When the strontium calcium magnesium antimonide Sr2CaMg6Sb6 (#162) is calculated with DFT (PBEsol), the static dielectric constant is 16.
When ordered Ge0.4375Sn0.5625 (#156) is calculated with DFT (PBEsol), the volume is 29 Å³/atom.
We ran MACE-MPA-0 (machine-learned potential) on L12 Fe3Ga (Pm-3m) (remark: without LO-TO splitting) and found that its highest zone-center phonon frequency is 224 cm-1.
When the silver tin antimonide Ag2SnSb2 (#166) is calculated with rSCAN, the density of states within about 0.2 eV of the Fermi level is 0.469 states/eV per atom.
We ran MACE-MPA-0+D3(BJ) (machine-learned potential) on Zr2Sn3S7Se3 (P3m1) (remark: without LO-TO splitting) and found that its highest zone-center phonon frequency is 345 cm-1.
We ran HSE06 hybrid DFT on Lu2OSeF2 (#166) (keeping the La2OSeF2 lattice) and found that its lowest optical phonon at the zone centre (negative if imaginary) is -64.10 cm⁻¹.
When indium monosulfide (#63) is calculated with DFT (PBEsol), the density of states within about 0.4 eV of the Fermi level is 0.333 states/eV per atom.
We ran HSE06 hybrid DFT on intermetallic Li2IrIn (#216) and found that its calculated band gap is 0.0 eV.